formula	space group	method	absorption of a small sphere in water (400 to 700 nm) [μm²/μm³]	absorption of a small sphere in water (700 to 1350 nm) [μm²/μm³]
ScV₆Ge₆	P6/mmm, no. 191	r2SCAN meta-GGA	13	4.9